Computed values

Cu2InGaTe4 (I-4) by r2SCAN+rVV10 => rms vibrational amplitude of tellurium in the c direction at 298 K 0.106 Å, Te RMS displacement ⊥ c at 298 K 0.106 Å
CsErCdTe3 (Cmcm) by r2SCAN+rVV10 => rms vibrational amplitude of Cs in the a direction at 298 K 0.150 Å, Cs rms displacement from equilibrium along b, ⟨u_b²⟩^(1/2), at 298 K 0.144 Å, rms vibrational amplitude of cesium in the c direction at 298 K 0.182 Å, rms vibrational amplitude of Er in the a direction at 298 K 0.103 Å, Er rms displacement from equilibrium along b, ⟨u_b²⟩^(1/2), at 298 K 0.133 Å, rms vibrational amplitude of erbium in the c direction at 298 K 0.106 Å
ZnMgSe₂ (Cm) by r2SCAN+rVV10 => rms vibrational amplitude of Se in the a direction at 298 K 0.109 Å, Se rms displacement from equilibrium along b, ⟨u_b²⟩^(1/2), at 298 K 0.108 Å, rms vibrational amplitude of selenium in the c direction at 298 K 0.107 Å
Sr₂CuH₂Se₄O₁₂ (P1̄) by r²SCAN => rms vibrational amplitude of O in the a direction at 298 K 0.118 Å, O rms displacement from equilibrium along b, ⟨u_b²⟩^(1/2), at 298 K 0.122 Å, rms vibrational amplitude of oxygen in the c direction at 298 K 0.133 Å
CoBa₂B₆O₁₂ (R3̄) by r2SCAN+U => rms vibrational amplitude of oxygen in the c direction at 298 K 0.139 Å, O RMS displacement ⊥ c at 298 K 0.082 Å
Li₅NCl₂ (R3̄m) by r²SCAN => rms vibrational amplitude of lithium in the c direction at 298 K 0.142 Å, Li RMS displacement ⊥ c at 298 K 0.133 Å, rms vibrational amplitude of nitrogen in the c direction at 298 K 0.096 Å, N RMS displacement ⊥ c at 298 K 0.087 Å, rms vibrational amplitude of chlorine in the c direction at 298 K 0.121 Å, Cl RMS displacement ⊥ c at 298 K 0.111 Å
GaAgO₂ (I4̄2d) by r²SCAN => rms vibrational amplitude of silver in the c direction at 298 K 0.211 Å, Ag RMS displacement ⊥ c at 298 K 0.137 Å, rms vibrational amplitude of gallium in the c direction at 298 K 0.106 Å, Ga RMS displacement ⊥ c at 298 K 0.095 Å, rms vibrational amplitude of oxygen in the c direction at 298 K 0.129 Å, O RMS displacement ⊥ c at 298 K 0.110 Å
Ho2CoIn8 (P4/mmm) by r²SCAN => rms vibrational amplitude of holmium in the c direction at 298 K 0.086 Å, Ho RMS displacement ⊥ c at 298 K 0.082 Å, rms vibrational amplitude of cobalt in the c direction at 298 K 0.095 Å, Co RMS displacement ⊥ c at 298 K 0.081 Å, rms vibrational amplitude of indium in the c direction at 298 K 0.094 Å, In RMS displacement ⊥ c at 298 K 0.097 Å
SrLi₂GeS₄ (I4̄2m) by r²SCAN => rms vibrational amplitude of sulfur in the c direction at 298 K 0.112 Å, S RMS displacement ⊥ c at 298 K 0.100 Å
MnLi₂Br₄ (Cmmm) by r2SCAN+U => rms vibrational amplitude of Br in the a direction at 298 K 0.132 Å, Br rms displacement from equilibrium along b, ⟨u_b²⟩^(1/2), at 298 K 0.131 Å, rms vibrational amplitude of bromine in the c direction at 298 K 0.129 Å
Al₂BaS₄ (I422) by r2SCAN+rVV10 => rms vibrational amplitude of barium in the c direction at 298 K 0.134 Å, Ba RMS displacement ⊥ c at 298 K 0.101 Å, rms vibrational amplitude of aluminum in the c direction at 298 K 0.083 Å, Al RMS displacement ⊥ c at 298 K 0.110 Å, rms vibrational amplitude of sulfur in the c direction at 298 K 0.098 Å, S RMS displacement ⊥ c at 298 K 0.113 Å
GaSiO3 (P-31m) by r²SCAN => rms vibrational amplitude of gallium in the c direction at 298 K 0.058 Å, Ga RMS displacement ⊥ c at 298 K 0.064 Å, rms vibrational amplitude of silicon in the c direction at 298 K 0.067 Å, Si RMS displacement ⊥ c at 298 K 0.051 Å, rms vibrational amplitude of oxygen in the c direction at 298 K 0.074 Å, O RMS displacement ⊥ c at 298 K 0.061 Å
CrCu₄Se₄ (I4̄2m) by r²SCAN => rms vibrational amplitude of copper in the c direction at 298 K 0.123 Å, Cu RMS displacement ⊥ c at 298 K 0.125 Å, rms vibrational amplitude of chromium in the c direction at 298 K 0.090 Å, Cr RMS displacement ⊥ c at 298 K 0.093 Å, rms vibrational amplitude of selenium in the c direction at 298 K 0.105 Å, Se RMS displacement ⊥ c at 298 K 0.105 Å
NiIn2SnO6 (R3) by r2SCAN+U => rms vibrational amplitude of oxygen in the c direction at 298 K 0.078 Å, O RMS displacement ⊥ c at 298 K 0.071 Å
Sr₅BaTe₆ (C2/m) by r2SCAN+rVV10 => rms vibrational amplitude of Te in the a direction at 298 K 0.108 Å, Te rms displacement from equilibrium along b, ⟨u_b²⟩^(1/2), at 298 K 0.108 Å, rms vibrational amplitude of tellurium in the c direction at 298 K 0.108 Å
mullite-type Al₄Bi₂O₉ by r²SCAN => rms vibrational amplitude of O in the a direction at 298 K 0.078 Å, O rms displacement from equilibrium along b, ⟨u_b²⟩^(1/2), at 298 K 0.075 Å, rms vibrational amplitude of oxygen in the c direction at 298 K 0.080 Å
gamma-CoV2O6 (P-1) by r2SCAN+U => rms vibrational amplitude of O in the a direction at 298 K 0.089 Å, O rms displacement from equilibrium along b, ⟨u_b²⟩^(1/2), at 298 K 0.087 Å, rms vibrational amplitude of oxygen in the c direction at 298 K 0.086 Å
GeSb2Te4 (R3m) by r2SCAN+rVV10 => rms vibrational amplitude of germanium in the c direction at 298 K 0.123 Å, Ge RMS displacement ⊥ c at 298 K 0.122 Å, rms vibrational amplitude of antimony in the c direction at 298 K 0.143 Å, Sb RMS displacement ⊥ c at 298 K 0.114 Å, rms vibrational amplitude of tellurium in the c direction at 298 K 0.112 Å, Te RMS displacement ⊥ c at 298 K 0.110 Å
GaEr₃S₆ (Cmc2₁) by r²SCAN => rms vibrational amplitude of Er in the a direction at 298 K 0.083 Å, Er rms displacement from equilibrium along b, ⟨u_b²⟩^(1/2), at 298 K 0.089 Å, rms vibrational amplitude of erbium in the c direction at 298 K 0.084 Å, rms vibrational amplitude of Ga in the a direction at 298 K 0.097 Å, Ga rms displacement from equilibrium along b, ⟨u_b²⟩^(1/2), at 298 K 0.089 Å, rms vibrational amplitude of gallium in the c direction at 298 K 0.081 Å
NiMnIn2O6 (P21/c) by r2SCAN+U => rms vibrational amplitude of In in the a direction at 298 K 0.065 Å, In rms displacement from equilibrium along b, ⟨u_b²⟩^(1/2), at 298 K 0.060 Å, rms vibrational amplitude of indium in the c direction at 298 K 0.077 Å, rms vibrational amplitude of O in the a direction at 298 K 0.075 Å, O rms displacement from equilibrium along b, ⟨u_b²⟩^(1/2), at 298 K 0.074 Å, rms vibrational amplitude of oxygen in the c direction at 298 K 0.081 Å
Ba2ZnSc(BO3)3 (P-1) by r²SCAN => rms vibrational amplitude of O in the a direction at 298 K 0.106 Å, O rms displacement from equilibrium along b, ⟨u_b²⟩^(1/2), at 298 K 0.102 Å, rms vibrational amplitude of oxygen in the c direction at 298 K 0.089 Å
CrTbO₃ (Pnma) by r2SCAN+U => rms vibrational amplitude of O in the a direction at 298 K 0.069 Å, O rms displacement from equilibrium along b, ⟨u_b²⟩^(1/2), at 298 K 0.072 Å, rms vibrational amplitude of oxygen in the c direction at 298 K 0.070 Å
Cu₂PrSi₂ (I4/mmm) by r²SCAN => rms vibrational amplitude of praseodymium in the c direction at 298 K 0.074 Å, Pr RMS displacement ⊥ c at 298 K 0.063 Å, rms vibrational amplitude of copper in the c direction at 298 K 0.077 Å, Cu RMS displacement ⊥ c at 298 K 0.090 Å, rms vibrational amplitude of silicon in the c direction at 298 K 0.074 Å, Si RMS displacement ⊥ c at 298 K 0.074 Å
BeCdO₂ (Pna2₁) by r²SCAN => rms vibrational amplitude of O in the a direction at 298 K 0.081 Å, O rms displacement from equilibrium along b, ⟨u_b²⟩^(1/2), at 298 K 0.076 Å, rms vibrational amplitude of oxygen in the c direction at 298 K 0.079 Å